DFT results

Fe8Co4SiGe3 in P-43m | hybrid DFT (HSE06) (remark: doubtful: it includes the strain energy of another functional's geometry) | mixing energy relative to Fe2CoGe and Fe2CoSi in the F-43m structure: -6.458 meV atom⁻¹